Computed values

With r2SCAN+rVV10, we obtain for one Ru atom coadsorbed with 0.25 monolayer of O on Cu(111) (remark: this method missed its lab check on metal adatoms; the added element's arrangement is assumed; one such structure, met by chance) an atomic adsorption energy with respect to the isolated atom, once incorporated into or reconstructing the surface of -5.083 eV.